{"formula": "hexagonal Ge6 Hf1 Mn6", "sg": "P6/mmm, hexagonal", "xc": "r²SCAN", "volume [Å3/atom]": 14.0}
{"formula": "cryolite (Na3AlF6)", "xc": "HSE", "computed direct gap E_g^dir [eV]": 9.43}